* Ta4Ni3Si2 [P-62m, hexagonal]: r2SCAN density 12.37 g/cm³, cohesive energy 6.45 eV/atom, states at Fermi level 0.604 per eV per atom
* Ta3Co [P4/mmm], no spin: r2SCAN density 15.58 g/cm³, cohesive energy 7.13 eV/atom, states at Fermi level 0.831 per eV per atom
* Hf2B2C [R-3m, rhombohedral]: r2SCAN density 11.85 g/cm³, energy above competing phases 34 meV/atom, cohesive energy 7.59 eV/atom, states at Fermi level 0.09 per eV per atom
* CaSb [P63/mmc, hexagonal]: r2SCAN density 4.16 g/cm³, cohesive energy 3.42 eV/atom, states at Fermi level 0.007 per eV per atom
* Fe5Co2B2 [I41/amd, tetragonal]: r2SCAN density 7.68 g/cm³, cohesive energy 5.24 eV/atom, states at Fermi level 0.371 per eV per atom
* Sc3ZnO [Pm-3m]: r2SCAN density 4.37 g/cm³, energy above competing phases -53 meV/atom, cohesive energy 4.80 eV/atom, states at Fermi level 0.42 per eV per atom
* ordered In0.5Ga0.5N [Pna21, orthorhombic]: r2SCAN+rVV10 density 6.68 g/cm³, energy above competing phases 14 meV/atom, cohesive energy 4.24 eV/atom